First-principles data

We ran HSE06 with spin-orbit coupling where it matters, at 300 K on CdZnGe2P4 (space group I-4) and found that its density of states effective mass for electrons m_de with the HSE06 hybrid functional is 0.43 mₑ.
When bixbyite Gd2O3(110) with a body-centered cubic V(110) overlayer, fit 2 is calculated with r2SCAN+rVV10, the minimum atom–atom distance between film and substrate is 1.95 Å and the dipole potential step across the interface is 3.29 eV.
We ran DFT-r2SCAN on the Tl impurity in Cu at T = 550 K and found that its Gibbs free energy of grain boundary segregation is -0.726 eV, its segregation energy at the most favorable site is -1.13 eV and its solute relaxation volume is 12.2 Å³.
We ran r2SCAN+rVV10 with HSE06 band edges on PdSe2 monolayer on a Sb(01-12) electrode (remark: this method failed a lab check: a barrier's change between two contacts, against spectra) and found that its Schottky barrier to the conduction band is 0.752 eV and its Schottky barrier to the valence band is 1.49 eV.